LDA gives a neutral zinc vacancy defect (site 1 of 2) in ordered Cd0.6Zn0.4S0.2Se0.8 (Cm) (30-atom host supercell, chemical potentials taken from the elemental phases) (remark: doubtful: it includes the strain energy of another functional's geometry) a formation energy of 3.41 eV.